Calculated properties

CuAu7 (space group Fm-3m, #225) by r2SCAN → interband contribution to ε_2 at 3 eV 7.7, interband contribution to ε_2 at 5 eV 4.5
CsBe2TiF8 (space group P-1, #2) by r²SCAN+U → volume 15.2 Å3/atom
Ag2CrO4 (space group Fddd) by r2SCAN → conduction-band effective mass 1.20 mₑ
Ge2SbS3 (space group P2_1/m, #11) by r²SCAN+rVV10 → ρ × λ (worst axis) 319 ×10⁻¹⁶ Ω m²